Computed values

Task: estimate the r2SCAN meta-GGA result for InIr2RhMg2Y3 (space group Amm2).
Answer: calculated band gap 0.00 eV

Task: estimate the r2SCAN+rVV10 result for La6SiP2Te3 (space group C2/m).
Answer: calculated band gap 0.00 eV